## Ca2Tl2N [P-3m1]
r²SCAN results
interband ε2 (3 eV): 19
interband ε2 (5 eV): 3.0

## HfIrPt [Cmcm]
r²SCAN results
interband ε2 (3 eV): 20
interband ε2 (5 eV): 15

## Pd8SbAs2 [C2/m]
r²SCAN results
interband ε2 (0.5 eV): 60
interband ε2 (0.75 eV): 48
interband ε2 (1 eV): 37
interband ε2 (1.25 eV): 28
interband ε2 (1.5 eV): 26
interband ε2 (2 eV): 16

## Eu3In2P4 [Pnnm]
r²SCAN+rVV10 results
interband ε2 (0.5 eV): 10
interband ε2 (0.75 eV): 12
interband ε2 (1 eV): 9.9
interband ε2 (1.25 eV): 6.7
interband ε2 (1.5 eV): 4.8
interband ε2 (2 eV): 4.1